* isolated slab with 8 metal-atom layers built from bulk P42/nmc Hf0.5Zr0.5O2 in the (100) orientation, indexed on a 3.6 × 3.6 × 5.2 Å cell, Hf and Zr in alternate planes, with 5 H2O taken up on each face per 37 Å² cell: LDA on r2SCAN+rVV10 geometries (remark: the same calculation in r2SCAN+rVV10 missed its lab check; the bare film is only metastable; it may have no barrier to the lower form; only metastable) binding energy per adsorbed H2O relative to the pristine film (negative for favorable binding) -1.539 eV
* a free-standing (100) film of 6 cation layers cut from antipolar orthorhombic (Pbca) ZrO2, indexed on a 10.1 × 5.3 × 5.1 Å cell, with 1 × (O replaced by NH) on each face per 27 Å² cell: LDA on r2SCAN+rVV10 geometries (remark: not checked against measurements; the bare film is only metastable) E(products) − E(reactants) per O replaced by NH when the bare slab reacts with NH3 and liberates H2O 1.468 eV
* antipolar Pbca HfO2 (001) slab in vacuum (6 cation layers), indexed on a 10.0 × 5.2 × 5.0 Å cell, with 2 × (O replaced by 2 F) on each face per 52 Å² cell: LDA on r2SCAN+rVV10 geometries (remark: not checked against measurements; the bare film is only metastable) substitution energy per O replaced with 2 F, relative to the clean slab, with HF as reactant and H2O as by-product (negative if exothermic) -2.571 eV